Calculated properties

hexagonal ZrPdIn (P6<sub>3</sub>/mmc) was studied in DFT-r2SCAN, where its density of electronic states g(E) within roughly 0.2 eV on either side of the Fermi level equals 0.494 states/eV per atom.